Computed values

BeGa3SbTe4 (P1); DFT-r2SCAN; V/N: 29.1 Å3/atom
BeGaAsTe (R3m); DFT-r2SCAN; calculated bandgap: 1.20 eV
Br5SrTl3 (P212121); r²SCAN+rVV10; E_form: -1.45 eV/atom
ZnSi(OH)6 (P1); r²SCAN+rVV10; E_form: -1.55 eV/atom
FeSbS3 (Pm); r²SCAN+rVV10; E_form: -0.29 eV/atom
F7PaXe (P1); r²SCAN+D4; total magnetic moment per atom: 0.00 μ_B/atom
AlPtSn (F-43m); DFT-r2SCAN; E_form: -0.70 eV/atom
Fe3Mo5N8 (R3m); DFT-r2SCAN; V/N: 9.8 Å3/atom
Li2TiSiO5 (C2/c); DFT-r2SCAN; V/N: 10.3 Å3/atom
double perovskite CrNbO6Sr2; r²SCAN+U; ρ: 5.63 g/cm3; formation energy with respect to competing phases: -78 meV atom⁻¹
monoclinic O4WZn; r²SCAN+rVV10; total magnetic moment per atom: 0.00 μ_B/atom
B7C3Nb5Ta5 (Amm2); DFT-PBE; calculated bandgap: 0.00 eV
YOBr (P4/nmm); DFT-r2SCAN; incompressibility: 31 GPa
F6NiSr (R-3); r²SCAN+U; calculated minimum direct band gap: 2.81 eV
O9P3Y (C2221); r²SCAN0; E_form: -2.80 eV/atom
B10Mg3W2 (Cmmm); DFT-PBE; E_form: -0.26 eV/atom
NaCuO2 (C2/m); the RPA on formation and cohesion (on PBEsol's orbitals); RPA-calculated E_form: -1.10 eV/atom; cohesive energy in the random-phase approximation: 3.36 eV/atom
Cs2O (Fd-3m); DFT-PBE; ρ: 4.25 g/cm3; formation energy with respect to competing phases: 4 meV atom⁻¹; cohesive energy (E_coh): 2.49 eV/atom; vs experiment: Cs2O (R-3m): cohesive energy 2.58 eV per atom (heats of formation); Cs2O (hexagonal, R-3m): density 4.65 g/cm³ (298 K)
Sn4Th3Zn2 (I-42d); DFT-r2SCAN; V/N: 26.1 Å3/atom
MnNi6V (P4/mmm); r²SCAN+rVV10; total magnetic moment per atom: 0.65 μ_B/atom
NiO3Pm (P21/m); r²SCAN+U (remark: 4f moments left out); total magnetic moment per atom: 0.00 μ_B/atom
SnSr2 (Pnma), start: r²SCAN; G₀W₀@r²SCAN; G0W0-corrected r2SCAN minimum direct band gap: 0.75 eV; smallest vertical gap minus band gap by single-shot GW on r2SCAN orbitals: 0.00 eV
Hf2MnO6Sr (Pmc21), double counting: following, kelvin: 600; PBEsol+DMFT at 600 K; proportion of states on the magnetic ions at the poorer edge of the DMFT band gap, defined as 0 if the gap is absent or set by a broad band: 2 %; DMFT average long-lived local moment per Mn atom: 4.9 μB
Au3S2Tl (P-3m1); HSEsol; calculated bandgap: 1.24 eV